Simulation summary

[r²SCAN linear response, mean field] lanthanum copper oxide (La₂CuO₄) [Cmce], transition: Néel: T_N^MFA (linear response) = 462 K
[r2SCAN] zirconium cobalt germanide (Zr₂CoGe₂) [C2/m]: V/N = 17 A^3/atom